Relaxed structures from a DFT study of these cases:
- bis(ethylbenzene)molybdenum adsorbed on α-cristobalite SiO2(101) with 4.9 Si-H per nm²
- the reaction Si-H* + Mo(PhEt)2 → Si-Mo(PhEt)(PhEt·H)* (Mo(PhEt)2 = bis(ethylbenzene)molybdenum) on α-cristobalite SiO2(101) with 4.9 Si-H per nm²
- the reaction Mo(PhEt)2 → Mo(PhEt)* + PhEt (Mo(PhEt)2 = bis(ethylbenzene)molybdenum) on α-cristobalite SiO2(101) with 4.9 Si-H per nm²

They can include metastable forms and reference structures, such as a clean host or a free molecule. Learned potentials proposed many of the starting structures, and made any amorphous part.

A slab (C16H36MoO56Si32), relaxed in r2SCAN+rVV10 with the first 40 atoms held:
141
Lattice="12.8567 0 0 -2.0524 12.6918 0 0 0 30" pbc="T T F"
H 7.08 2.814 6
H 3.353 5.987 6
H -0.375 9.16 6
H 8.755 12.333 6
H 1.73 0.184 6.474
H 10.859 3.357 6.474
H 7.132 6.53 6.474
H 3.405 9.703 6.474
O 5.86 1.102 7.332
O 2.133 4.275 7.332
O 11.262 7.448 7.332
O 7.535 10.621 7.332
Si 6.589 2.542 7.355
Si 2.862 5.715 7.355
Si -0.866 8.888 7.355
Si 8.264 12.061 7.355
Si 2.254 0.294 7.843
O 9.266 0.518 7.774
Si 11.383 3.467 7.843
O 5.539 3.691 7.774
Si 7.656 6.64 7.843
O 1.812 6.864 7.774
Si 3.929 9.813 7.843
O 10.942 10.037 7.774
O 0 2.816 7.898
O 9.129 5.989 7.898
O 5.402 9.162 7.898
O 1.675 12.335 7.898
Si 5.232 0.017 8.345
O 2.383 1.84 8.29
Si 1.505 3.19 8.345
O 11.512 5.013 8.29
Si 10.634 6.363 8.345
O 7.785 8.186 8.29
Si 6.907 9.536 8.345
O 4.058 11.358 8.29
O 7.806 2.577 8.414
O 4.078 5.75 8.414
O 0.351 8.923 8.414
O 9.48 12.096 8.414
Si 9.104 1.719 8.846
Si 5.376 4.892 8.845
Si 1.649 8.066 8.844
Si 10.779 11.239 8.845
O 10.408 2.673 8.866
O 6.68 5.846 8.865
O 2.954 9.019 8.865
O -0.774 12.192 8.865
O 5.275 0.648 9.833
O 1.533 3.811 9.838
O 10.664 6.984 9.838
O 6.936 10.159 9.837
O 8.9 1.123 10.33
O 5.17 4.299 10.33
O 1.442 7.476 10.329
O 10.575 10.652 10.333
Si 4.694 0.345 11.306
O 0.215 2.086 11.305
Si 0.963 3.521 11.319
O 9.355 5.263 11.318
Si 10.104 6.696 11.323
O 5.639 8.432 11.318
Si 6.374 9.872 11.32
O 1.903 11.598 11.262
O 3.642 1.495 11.724
O -0.082 4.675 11.739
O 9.056 7.852 11.741
O 5.323 11.023 11.738
Si 9.496 1.268 11.826
Si 5.771 4.437 11.823
Si 2.046 7.613 11.821
Si -1.68 10.795 11.826
O 10.962 0.598 11.915
O 7.24 3.774 11.902
O 3.518 6.956 11.892
O -0.211 10.13 11.902
Si 12.471 1 12.348
O 9.643 2.818 12.261
Si 8.749 4.165 12.345
O 5.913 5.985 12.268
Si 5.025 7.337 12.343
O 2.183 9.164 12.267
Si 1.304 10.524 12.321
O -1.542 12.343 12.274
O 5.88 0.362 12.406
O 2.165 3.539 12.4
O 11.306 6.723 12.403
O 7.577 9.906 12.399
O 8.497 0.498 12.832
Si 3.482 2.689 12.815
O 4.781 3.653 12.827
Si -0.238 5.868 12.834
O 1.069 6.822 12.825
Si 8.887 9.051 12.822
O 10.188 10.011 12.829
Si 5.152 12.218 12.826
H 12.517 1.539 13.715
H 8.786 4.692 13.718
H 5.059 7.867 13.716
H 1.367 11.093 13.674
H -0.692 8.59 14.127
H 3.307 2.14 14.163
H -0.417 5.327 14.183
H 8.698 8.521 14.176
H 4.977 11.679 14.179
H -0.367 12.425 14.814
H 1.594 9.142 14.994
H 10.139 11.603 15.012
C -0.472 8.497 15.183
H 10.391 7.81 15.709
C 0.816 8.819 15.676
C -0.762 12.146 15.785
H 1.838 12.641 15.807
C 10.758 11.691 15.897
C 11.378 8.06 16.079
H 2.874 2.16 16.54
H 3.472 7.432 16.48
C 3.518 0.104 16.824
Mo -0.727 10.093 16.786
H 2.93 9.842 16.944
C 0.075 12.239 16.93
H 4.56 2.004 17.048
C 1.11 8.747 17.06
C 3.557 1.593 17.176
H 9.227 10.95 17.245
C 10.242 11.319 17.16
C 3.394 7.807 17.502
C -1.195 7.968 17.462
H 2.131 12.243 17.494
C 2.496 9.045 17.555
H 4.4 8.033 17.86
C 0.087 8.32 17.95
H 2.984 7.004 18.118
H 3.251 1.753 18.212
H 10.888 7.653 18.153
C -0.456 11.862 18.19
C -1.791 11.399 18.309
H 2.441 9.424 18.58
H 0.294 8.27 19.014
H 0.179 11.911 19.069
H 10.681 11.096 19.276

A slab (C16H36MoO56Si32), relaxed in r2SCAN+rVV10 with the first 40 atoms held:
141
Lattice="12.8567 0 0 -2.0524 12.6918 0 0 0 30" pbc="T T F"
H 7.08 2.814 6
H 3.353 5.987 6
H -0.375 9.16 6
H 8.755 12.333 6
H 1.73 0.184 6.474
H 10.859 3.357 6.474
H 7.132 6.53 6.474
H 3.405 9.703 6.474
O 5.86 1.102 7.332
O 2.133 4.275 7.332
O 11.262 7.448 7.332
O 7.535 10.621 7.332
Si 6.589 2.542 7.355
Si 2.862 5.715 7.355
Si -0.866 8.888 7.355
Si 8.264 12.061 7.355
Si 2.254 0.294 7.843
O 9.266 0.518 7.774
Si 11.383 3.467 7.843
O 5.539 3.691 7.774
Si 7.656 6.64 7.843
O 1.812 6.864 7.774
Si 3.929 9.813 7.843
O 10.942 10.037 7.774
O 0 2.816 7.898
O 9.129 5.989 7.898
O 5.402 9.162 7.898
O 1.675 12.335 7.898
Si 5.232 0.017 8.345
O 2.383 1.84 8.29
Si 1.505 3.19 8.345
O 11.512 5.013 8.29
Si 10.634 6.363 8.345
O 7.785 8.186 8.29
Si 6.907 9.536 8.345
O 4.058 11.358 8.29
O 7.806 2.577 8.414
O 4.078 5.75 8.414
O 0.351 8.923 8.414
O 9.48 12.096 8.414
Si 9.105 1.72 8.845
Si 5.376 4.892 8.846
Si 1.649 8.065 8.845
Si 10.779 11.239 8.845
O 10.409 2.674 8.865
O 6.68 5.846 8.865
O 2.953 9.019 8.865
O -0.774 12.192 8.865
O 5.259 0.64 9.836
O 1.54 3.819 9.835
O 10.661 6.987 9.837
O 6.94 10.156 9.838
O 8.909 1.127 10.33
O 5.169 4.299 10.331
O 1.443 7.471 10.329
O 10.572 10.648 10.33
Si 4.688 0.357 11.317
O 0.229 2.09 11.292
Si 0.969 3.529 11.314
O 9.345 5.262 11.302
Si 10.09 6.698 11.318
O 5.623 8.432 11.307
Si 6.367 9.867 11.317
O 1.891 11.614 11.315
O 3.644 1.515 11.733
O -0.081 4.681 11.733
O 9.045 7.855 11.738
O 5.312 11.02 11.722
Si 9.503 1.271 11.826
Si 5.768 4.443 11.825
Si 2.041 7.616 11.823
Si -1.686 10.789 11.823
O 10.975 0.616 11.919
O 7.234 3.774 11.908
O 3.509 6.949 11.908
O -0.218 10.123 11.904
Si 12.49 1.006 12.34
O 9.632 2.821 12.271
Si 8.743 4.175 12.344
O 5.913 5.993 12.262
Si 5.02 7.34 12.343
O 2.187 9.167 12.258
Si 1.291 10.514 12.344
O -1.54 12.339 12.266
O 5.891 0.386 12.397
O 2.163 3.554 12.404
O 11.29 6.72 12.402
O 7.561 9.896 12.407
O 8.506 0.478 12.813
Si 3.479 2.706 12.825
O 4.778 3.671 12.838
Si -0.249 5.875 12.823
O 1.048 6.843 12.832
Si 8.88 9.048 12.832
O 10.178 10.013 12.827
Si 5.149 12.217 12.807
H 12.558 1.553 13.704
H 8.786 4.718 13.708
H 5.063 7.875 13.712
H 1.334 11.041 13.716
H 3.301 2.162 14.176
H -0.425 5.332 14.174
H 8.704 8.508 14.183
H 4.961 11.677 14.156
H 9.535 12.039 14.529
H 8.307 2.04 14.729
H 10.657 2.885 14.763
H 7.21 11.217 14.834
C 9.143 11.903 15.529
C 8.812 2.197 15.675
C 10.145 2.671 15.694
C 7.823 11.426 15.704
H 5.91 3.229 15.848
H 6.539 0.806 15.975
H 6.279 8.83 16.066
H 5.239 11.091 16.421
H -1.902 12.572 16.525
H 4.689 2.314 16.74
C 9.948 12.191 16.657
Mo 10.074 0.7 16.848
C 6.689 1.46 16.84
C 5.728 2.649 16.756
C 8.124 1.899 16.881
C 10.813 2.853 16.929
H 11.839 3.201 16.947
C 5.905 9.135 17.046
C 7.283 11.231 17.002
H 4.899 8.728 17.167
C 5.905 10.659 17.174
H 5.859 3.316 17.609
H 6.468 0.861 17.729
H 6.55 8.68 17.801
C 9.428 11.991 17.959
C 8.801 2.098 18.114
C 10.137 2.568 18.142
C 8.105 11.514 18.126
H 5.511 10.955 18.15
H 10.035 12.218 18.828
H 8.29 1.868 19.043
H 10.644 2.701 19.09
H 7.703 11.377 19.125

A slab (C16H36MoO56Si32), relaxed in r2SCAN+rVV10 with the first 40 atoms held:
141
Lattice="12.8567 0 0 -2.0524 12.6918 0 0 0 30" pbc="T T F"
H 7.08 2.814 6
H 3.353 5.987 6
H -0.375 9.16 6
H 8.755 12.333 6
H 1.73 0.184 6.474
H 10.859 3.357 6.474
H 7.132 6.53 6.474
H 3.405 9.703 6.474
O 5.86 1.102 7.332
O 2.133 4.275 7.332
O 11.262 7.448 7.332
O 7.535 10.621 7.332
Si 6.589 2.542 7.355
Si 2.862 5.715 7.355
Si -0.866 8.888 7.355
Si 8.264 12.061 7.355
Si 2.254 0.294 7.843
O 9.266 0.518 7.774
Si 11.383 3.467 7.843
O 5.539 3.691 7.774
Si 7.656 6.64 7.843
O 1.812 6.864 7.774
Si 3.929 9.813 7.843
O 10.942 10.037 7.774
O 0 2.816 7.898
O 9.129 5.989 7.898
O 5.402 9.162 7.898
O 1.675 12.335 7.898
Si 5.232 0.017 8.345
O 2.383 1.84 8.29
Si 1.505 3.19 8.345
O 11.512 5.013 8.29
Si 10.634 6.363 8.345
O 7.785 8.186 8.29
Si 6.907 9.536 8.345
O 4.058 11.358 8.29
O 7.806 2.577 8.414
O 4.078 5.75 8.414
O 0.351 8.923 8.414
O 9.48 12.096 8.414
Si 9.103 1.719 8.845
Si 5.376 4.892 8.845
Si 1.649 8.065 8.845
Si 10.778 11.238 8.842
O 10.408 2.672 8.866
O 6.68 5.846 8.865
O 2.953 9.02 8.865
O -0.774 12.192 8.865
O 5.265 0.64 9.837
O 1.548 3.832 9.83
O 10.661 6.986 9.837
O 6.942 10.159 9.837
O 8.892 1.127 10.33
O 5.174 4.297 10.331
O 1.447 7.473 10.331
O 10.573 10.631 10.321
Si 4.717 0.356 11.327
O 0.241 2.087 11.251
Si 0.976 3.526 11.306
O 9.353 5.274 11.325
Si 10.106 6.706 11.326
O 5.65 8.444 11.333
Si 6.393 9.879 11.327
O 1.931 11.608 11.335
O 3.666 1.505 11.749
O -0.075 4.671 11.743
O 5.345 11.035 11.744
Si 9.518 1.273 11.813
Si 5.779 4.442 11.822
Si 2.059 7.61 11.82
O 9.067 7.864 11.752
Si -1.663 10.783 11.804
O 10.988 0.61 11.861
O 7.245 3.771 11.902
O 3.531 6.951 11.886
O -0.194 10.12 11.875
O 9.657 2.825 12.249
O -1.516 12.339 12.22
Si 12.502 0.999 12.296
Si 8.753 4.167 12.344
O 5.93 5.992 12.258
Si 5.035 7.339 12.346
O 2.202 9.158 12.268
Si 1.308 10.505 12.345
O 5.929 0.399 12.397
O 2.168 3.539 12.401
O 11.317 6.729 12.396
O 7.601 9.921 12.401
O 8.545 0.495 12.84
Si 3.49 2.705 12.828
O 4.784 3.676 12.835
Si -0.231 5.873 12.827
O 1.076 6.827 12.83
Si 8.909 9.064 12.838
O 10.217 10.017 12.831
Si 5.185 12.234 12.826
H 12.557 1.529 13.66
H 8.793 4.678 13.723
H 5.061 7.853 13.723
H 1.322 11.025 13.722
H 3.309 2.175 14.185
H -0.413 5.345 14.182
H 8.726 8.536 14.192
H 4.997 11.701 14.18
H 8.568 12.08 14.278
H 10.855 3.019 14.579
H -1.851 11.956 14.856
H 0.396 2.898 15.284
C 8.883 11.992 15.312
C 11.108 2.907 15.627
C 10.258 11.923 15.641
C -0.393 2.834 16.027
H 6.857 12.031 16.094
H -0.429 9.818 16.223
H 9.041 2.858 16.293
C 7.91 11.959 16.341
C 10.08 2.818 16.597
H -0.134 12.287 16.607
Mo 11.397 0.973 16.805
H 1.987 2.124 17.043
H 1.881 4.634 17.047
C 10.685 11.819 16.99
C -0.251 10.22 17.222
C -0.712 11.677 17.308
C -0.039 2.668 17.392
H 0.814 10.13 17.441
C 8.319 11.839 17.692
C 1.404 2.655 17.801
H -0.799 9.597 17.931
C 10.417 2.667 17.965
C 1.959 4.07 17.979
C 9.698 11.769 18.01
H 3.009 4.048 18.275
H -0.517 12.074 18.308
C 11.777 2.592 18.356
H 7.58 11.819 18.484
H 1.511 2.092 18.733
H 9.635 2.591 18.712
H 1.4 4.614 18.742
H 10.009 11.695 19.047
H 12.031 2.459 19.402

A slab (C16H36MoO56Si32), relaxed in r2SCAN+rVV10 with the first 40 atoms held:
141
Lattice="12.8567 0 0 -2.0524 12.6918 0 0 0 30" pbc="T T F"
H 7.08 2.814 6
H 3.353 5.987 6
H -0.375 9.16 6
H 8.755 12.333 6
H 1.73 0.184 6.474
H 10.859 3.357 6.474
H 7.132 6.53 6.474
H 3.405 9.703 6.474
O 5.86 1.102 7.332
O 2.133 4.275 7.332
O 11.262 7.448 7.332
O 7.535 10.621 7.332
Si 6.589 2.542 7.355
Si 2.862 5.715 7.355
Si -0.866 8.888 7.355
Si 8.264 12.061 7.355
Si 2.254 0.294 7.843
O 9.266 0.518 7.774
Si 11.383 3.467 7.843
O 5.539 3.691 7.774
Si 7.656 6.64 7.843
O 1.812 6.864 7.774
Si 3.929 9.813 7.843
O 10.942 10.037 7.774
O 0 2.816 7.898
O 9.129 5.989 7.898
O 5.402 9.162 7.898
O 1.675 12.335 7.898
Si 5.232 0.017 8.345
O 2.383 1.84 8.29
Si 1.505 3.19 8.345
O 11.512 5.013 8.29
Si 10.634 6.363 8.345
O 7.785 8.186 8.29
Si 6.907 9.536 8.345
O 4.058 11.358 8.29
O 7.806 2.577 8.414
O 4.078 5.75 8.414
O 0.351 8.923 8.414
O 9.48 12.096 8.414
Si 9.105 1.72 8.843
Si 5.378 4.893 8.845
Si 1.649 8.066 8.845
Si 10.778 11.238 8.845
O 10.408 2.674 8.865
O 6.68 5.848 8.864
O 2.953 9.019 8.865
O -0.774 12.192 8.865
O 5.257 0.638 9.838
O 1.536 3.811 9.837
O 10.662 6.989 9.836
O 6.938 10.157 9.838
O 8.901 1.124 10.326
O 5.188 4.302 10.332
O 1.443 7.472 10.329
O 10.571 10.645 10.329
Si 4.677 0.368 11.319
O 0.188 2.109 11.303
Si 0.947 3.536 11.313
O 9.309 5.284 11.291
Si 10.075 6.709 11.312
O 5.595 8.457 11.313
Si 6.356 9.884 11.317
O 1.865 11.632 11.316
O 3.648 1.54 11.729
O -0.091 4.708 11.709
O 9.041 7.88 11.72
O 5.317 11.052 11.716
Si 9.491 1.282 11.82
Si 5.759 4.464 11.835
Si 2.03 7.628 11.826
Si -1.694 10.801 11.825
O 10.954 0.61 11.931
O 3.495 6.957 11.926
O -0.231 10.127 11.921
O 7.221 3.788 11.968
O 9.639 2.838 12.237
O 2.18 9.182 12.249
O -1.544 12.355 12.247
Si 12.469 1.008 12.346
Si 8.747 4.186 12.344
O 5.911 6.018 12.257
Si 5.007 7.358 12.349
Si 1.281 10.526 12.347
O 5.874 0.38 12.408
O 2.13 3.554 12.413
O 11.263 6.721 12.408
O 7.547 9.905 12.411
O 8.488 0.519 12.823
Si 3.46 2.723 12.83
O 4.736 3.717 12.828
Si -0.263 5.886 12.813
O 1.023 6.867 12.831
Si 8.871 9.063 12.821
O 10.161 10.04 12.834
Si 5.148 12.233 12.819
H 12.532 1.537 13.717
H 8.851 4.726 13.707
H 5.058 7.887 13.721
H 1.334 11.047 13.721
H 6.312 2.011 14.242
H 3.294 2.173 14.178
H -0.432 5.329 14.158
H 8.7 8.511 14.169
H 4.984 11.679 14.167
H 10.188 2.329 14.836
H 6.964 4.307 14.957
H 7.323 12.683 15.172
C 6.271 2.277 15.29
C 6.638 3.583 15.696
C 9.932 1.981 15.831
H 10.371 4.617 15.751
H 5.559 0.334 15.952
C 9.476 0.653 16.023
H -0.229 3.585 16.197
C 5.838 1.336 16.256
H 5.366 6.327 16.333
C 10.632 4.246 16.747
H -0.291 5.25 16.788
H 7.759 5.735 16.814
Mo 7.906 2.086 16.871
C 10.059 2.871 16.932
C 12.152 4.249 16.923
C 6.607 3.964 17.06
C 9.122 0.206 17.316
C 5.747 6.303 17.356
H 10.175 4.929 17.47
C 6.954 5.369 17.459
H 6.696 11.89 17.458
C 5.789 1.705 17.621
H 6.009 7.322 17.646
H -0.431 3.898 17.92
C 6.178 3.008 18.02
H 4.935 5.962 18.002
C 9.709 2.405 18.225
H 5.474 0.983 18.365
C 9.233 1.084 18.421
H 7.342 5.37 18.482
H 9.784 3.082 19.07
H 6.155 3.281 19.07
H 8.951 0.751 19.413

A slab (C16H36MoO56Si32), relaxed in r2SCAN+rVV10 with the first 40 atoms held:
141
Lattice="12.8567 0 0 -2.0524 12.6918 0 0 0 30" pbc="T T F"
H 7.08 2.814 6
H 3.353 5.987 6
H -0.375 9.16 6
H 8.755 12.333 6
H 1.73 0.184 6.474
H 10.859 3.357 6.474
H 7.132 6.53 6.474
H 3.405 9.703 6.474
O 5.86 1.102 7.332
O 2.133 4.275 7.332
O 11.262 7.448 7.332
O 7.535 10.621 7.332
Si 6.589 2.542 7.355
Si 2.862 5.715 7.355
Si -0.866 8.888 7.355
Si 8.264 12.061 7.355
Si 2.254 0.294 7.843
O 9.266 0.518 7.774
Si 11.383 3.467 7.843
O 5.539 3.691 7.774
Si 7.656 6.64 7.843
O 1.812 6.864 7.774
Si 3.929 9.813 7.843
O 10.942 10.037 7.774
O 0 2.816 7.898
O 9.129 5.989 7.898
O 5.402 9.162 7.898
O 1.675 12.335 7.898
Si 5.232 0.017 8.345
O 2.383 1.84 8.29
Si 1.505 3.19 8.345
O 11.512 5.013 8.29
Si 10.634 6.363 8.345
O 7.785 8.186 8.29
Si 6.907 9.536 8.345
O 4.058 11.358 8.29
O 7.806 2.577 8.414
O 4.078 5.75 8.414
O 0.351 8.923 8.414
O 9.48 12.096 8.414
Si 9.104 1.72 8.842
Si 5.377 4.892 8.845
Si 1.649 8.065 8.845
Si 10.778 11.238 8.846
O 10.408 2.673 8.865
O 6.68 5.847 8.865
O 2.954 9.019 8.866
O -0.774 12.191 8.865
O 5.264 0.634 9.839
O 1.55 3.826 9.832
O 10.664 6.979 9.84
O 6.936 10.159 9.838
O 8.891 1.125 10.323
O 5.177 4.297 10.33
O 1.442 7.472 10.33
O 10.573 10.645 10.331
O 0.215 2.086 11.239
Si 4.698 0.35 11.323
Si 0.965 3.517 11.303
O 9.335 5.274 11.324
Si 10.098 6.7 11.324
O 5.627 8.442 11.318
Si 6.37 9.877 11.322
O 1.898 11.608 11.318
O 3.653 1.51 11.733
O -0.082 4.672 11.727
O 9.066 7.869 11.738
O 5.325 11.032 11.741
Si 9.497 1.271 11.812
Si 5.768 4.445 11.826
Si 2.044 7.612 11.823
Si -1.682 10.801 11.823
O 10.965 0.603 11.885
O 7.233 3.773 11.923
O 3.514 6.951 11.9
O -0.218 10.128 11.911
O 9.646 2.822 12.25
O -1.535 12.355 12.246
Si 12.478 1.014 12.304
Si 8.746 4.166 12.35
O 5.919 5.996 12.257
Si 5.022 7.342 12.344
O 2.182 9.161 12.267
Si 1.294 10.513 12.348
O 5.893 0.377 12.411
O 2.144 3.522 12.411
O 11.299 6.714 12.407
O 7.574 9.906 12.402
O 8.504 0.506 12.822
Si 3.479 2.698 12.827
O 4.762 3.684 12.829
Si -0.241 5.863 12.82
O 1.057 6.828 12.83
Si 8.891 9.062 12.826
O 10.183 10.036 12.84
Si 5.161 12.225 12.833
H 12.524 1.586 13.652
H 8.801 4.68 13.727
H 5.059 7.865 13.718
H 1.336 11.041 13.721
H 3.319 2.159 14.181
H -0.414 5.317 14.171
H 8.713 8.52 14.177
H 4.994 11.691 14.187
H 8.882 11.932 14.273
H 10.273 1.629 14.664
H 1.513 0.209 14.851
H 0.842 2.573 15.329
C 8.635 12.274 15.272
C 10.309 0.928 15.491
H 7.8 2.628 15.628
C 1.26 0.509 15.862
C 0.877 1.844 16.133
H 9.007 10.348 16.204
H 10.07 3.466 16.314
C 8.696 11.374 16.363
C 8.005 2.938 16.656
H -0.479 11.223 16.705
C 9.977 1.395 16.789
H 7.665 3.969 16.774
Mo 12.068 0.468 16.862
H -0.393 4.086 16.871
C -0.755 12.25 16.912
C 9.497 2.805 16.972
H 2.069 4.523 17.113
H 7.409 2.304 17.316
C 0.517 2.251 17.445
C 0.163 3.683 17.723
C 8.36 11.822 17.665
C 10.026 0.478 17.872
H 9.695 3.129 17.998
C 1.404 4.54 17.979
H 1.133 5.578 18.179
C -1.094 12.645 18.229
C 0.571 1.29 18.49
H 8.409 11.139 18.504
H -0.507 3.727 18.587
H 1.967 4.163 18.835
H 9.78 0.821 18.871
H -1.075 11.92 19.034
H 0.294 1.584 19.497

A slab (C8H26MoO56Si32), relaxed in r2SCAN+rVV10 with the first 40 atoms held:
123
Lattice="12.8567 0 0 -2.0524 12.6918 0 0 0 30" pbc="T T F"
H 7.08 2.814 6
H 3.353 5.987 6
H -0.375 9.16 6
H 8.755 12.333 6
H 1.73 0.184 6.474
H 10.859 3.357 6.474
H 7.132 6.53 6.474
H 3.405 9.703 6.474
O 5.86 1.102 7.332
O 2.133 4.275 7.332
O 11.262 7.448 7.332
O 7.535 10.621 7.332
Si 6.589 2.542 7.355
Si 2.862 5.715 7.355
Si -0.866 8.888 7.355
Si 8.264 12.061 7.355
Si 2.254 0.295 7.843
O 9.267 0.518 7.774
Si 11.383 3.467 7.843
O 5.539 3.691 7.774
Si 7.656 6.64 7.843
O 1.812 6.864 7.774
Si 3.929 9.813 7.843
O 10.941 10.037 7.774
O 0 2.816 7.898
O 9.129 5.989 7.898
O 5.402 9.162 7.898
O 1.675 12.335 7.898
Si 5.232 0.017 8.345
O 2.383 1.84 8.29
Si 1.505 3.19 8.345
O 11.512 5.013 8.29
Si 10.634 6.363 8.345
O 7.785 8.186 8.29
Si 6.907 9.536 8.345
O 4.058 11.358 8.29
O 7.806 2.577 8.414
O 4.078 5.75 8.414
O 0.351 8.923 8.414
O 9.481 12.096 8.414
Si 9.103 1.719 8.847
Si 5.377 4.892 8.845
Si 1.649 8.065 8.848
Si 10.781 11.244 8.834
O 10.408 2.672 8.865
O 6.682 5.844 8.864
O 2.952 9.019 8.864
O -0.773 12.197 8.864
O 5.251 0.646 9.835
O 1.511 3.819 9.834
O 10.714 6.952 9.847
O 6.937 10.133 9.851
O 8.891 1.131 10.334
O 5.168 4.3 10.329
O 1.438 7.484 10.338
O 10.576 10.653 10.313
Si 4.663 0.385 11.314
O 0.116 2.181 11.34
Si 0.901 3.596 11.309
O 9.325 5.269 11.318
Si 10.033 6.717 11.286
O 5.511 8.462 11.291
Si 6.343 9.851 11.329
O 1.836 11.655 11.305
O 8.949 7.888 11.519
O 3.632 1.564 11.713
O -0.121 4.805 11.662
O 5.342 11.054 11.731
Si 9.466 1.286 11.837
Si 5.736 4.473 11.833
Si 1.991 7.652 11.848
Si -1.704 10.842 11.804
O 10.929 0.613 11.943
O -0.251 10.158 11.942
O 7.202 3.805 11.951
O 3.44 6.956 11.99
O 5.873 6.03 12.243
O -1.555 12.399 12.218
O 9.613 2.839 12.263
O 2.155 9.208 12.259
O 5.856 0.376 12.404
Si 12.436 1.037 12.356
O 2.098 3.595 12.398
Si 8.721 4.185 12.366
Si 4.967 7.367 12.357
Si 1.265 10.558 12.352
O 11.169 6.809 12.473
O 7.507 9.784 12.453
O 8.46 0.534 12.846
Si 3.426 2.75 12.807
O 4.717 3.724 12.833
Si -0.329 5.935 12.818
O 0.945 6.93 12.847
Si 8.878 8.955 12.768
O 10.111 10.069 12.762
Si 5.131 12.233 12.825
H 12.504 1.531 13.739
H 8.79 4.725 13.732
H 5.058 7.903 13.723
H 1.334 11.099 13.717
H -0.505 5.272 14.109
H 3.24 2.195 14.151
H 4.95 11.685 14.173
H 8.634 8.592 14.351
Mo 10.462 8.389 14.546
H 8.754 11.388 14.813
H 0.42 9.298 15.165
H 0.053 6.88 15.555
C -0.514 8.96 15.597
H -1.415 10.945 15.633
C -0.729 7.581 15.812
C -1.566 9.898 15.864
C 8.85 11.661 15.867
H 9.729 12.3 15.97
H 7.981 12.262 16.14
C 10.866 7.103 16.288
H 10.695 6.046 16.442
C 10.055 9.462 16.428
C 9.858 8.057 16.618
H 7.996 9.871 16.696
C 8.94 10.422 16.752
H 8.886 7.705 16.941
H 9.044 10.738 17.798

A slab (C8H26MoO56Si32), relaxed in r2SCAN+rVV10 with the first 40 atoms held:
123
Lattice="12.8567 0 0 -2.0524 12.6918 0 0 0 30" pbc="T T F"
H 7.08 2.814 6
H 3.353 5.987 6
H -0.375 9.16 6
H 8.755 12.333 6
H 1.73 0.184 6.474
H 10.859 3.357 6.474
H 7.132 6.53 6.474
H 3.405 9.703 6.474
O 5.86 1.102 7.332
O 2.133 4.275 7.332
O 11.262 7.448 7.332
O 7.535 10.621 7.332
Si 6.589 2.542 7.355
Si 2.862 5.715 7.355
Si -0.866 8.888 7.355
Si 8.264 12.061 7.355
Si 2.254 0.294 7.843
O 9.266 0.518 7.774
Si 11.383 3.467 7.843
O 5.539 3.691 7.774
Si 7.656 6.64 7.843
O 1.812 6.864 7.774
Si 3.929 9.813 7.843
O 10.942 10.037 7.774
O 0 2.816 7.898
O 9.129 5.989 7.898
O 5.402 9.162 7.898
O 1.675 12.335 7.898
Si 5.232 0.017 8.345
O 2.383 1.84 8.29
Si 1.505 3.19 8.345
O 11.512 5.013 8.29
Si 10.634 6.363 8.345
O 7.785 8.186 8.29
Si 6.907 9.536 8.345
O 4.058 11.358 8.29
O 7.806 2.577 8.414
O 4.078 5.75 8.414
O 0.351 8.923 8.414
O 9.48 12.096 8.414
Si 9.103 1.719 8.847
Si 5.377 4.892 8.846
Si 1.649 8.066 8.846
Si 10.78 11.242 8.837
O 10.408 2.672 8.865
O 6.682 5.844 8.864
O 2.952 9.02 8.864
O -0.774 12.196 8.864
O 5.25 0.646 9.835
O 1.509 3.823 9.833
O 10.722 6.949 9.847
O 6.934 10.139 9.848
O 8.89 1.133 10.334
O 5.168 4.303 10.331
O 1.44 7.482 10.335
O 10.578 10.652 10.319
Si 4.658 0.397 11.315
O 0.11 2.196 11.345
Si 0.897 3.608 11.309
O 9.305 5.292 11.323
Si 10.029 6.732 11.283
O 5.507 8.478 11.297
Si 6.342 9.866 11.327
O 1.821 11.673 11.314
O 8.962 7.923 11.493
O 3.634 1.585 11.706
O -0.122 4.821 11.66
O 5.343 11.073 11.726
Si 9.463 1.299 11.836
Si 5.734 4.483 11.834
Si 1.994 7.662 11.842
Si -1.709 10.848 11.814
O 10.925 0.624 11.947
O 7.197 3.812 11.96
O 3.441 6.965 11.994
O -0.255 10.162 11.96
O 5.875 6.042 12.236
O 2.16 9.221 12.241
O -1.557 12.409 12.21
O 9.613 2.854 12.251
O 5.851 0.387 12.405
Si 12.433 1.046 12.356
O 2.095 3.609 12.398
Si 8.716 4.197 12.369
Si 4.968 7.378 12.358
O 7.509 9.804 12.446
Si 1.263 10.565 12.356
O 11.16 6.815 12.479
O 8.455 0.554 12.848
Si 3.423 2.765 12.805
O 4.711 3.743 12.838
Si -0.329 5.95 12.817
O 0.94 6.951 12.841
Si 8.878 8.97 12.76
O 10.109 10.087 12.788
Si 5.129 12.248 12.824
H 12.504 1.532 13.742
H 8.793 4.728 13.738
H 5.061 7.907 13.727
H 1.342 11.089 13.728
H 3.237 2.204 14.147
H -0.487 5.291 14.111
H 4.949 11.695 14.17
H 8.591 8.577 14.331
Mo 10.389 8.289 14.564
H 8.286 11.001 15.233
H 0.11 9.567 15.424
H 0.18 7.087 15.475
C -0.718 7.599 15.794
C -0.756 9.012 15.764
H 10.963 5.774 16.106
C 10.958 6.856 16.124
C 10.902 9.711 16.129
H 10.875 10.79 16.068
C 8.239 11.051 16.324
C 9.79 7.556 16.539
C 9.753 8.987 16.559
H 7.255 11.432 16.601
H 7.64 9.019 16.692
H 8.976 11.783 16.658
H 8.89 6.999 16.771
C 8.473 9.682 16.95
H 8.453 9.78 18.043
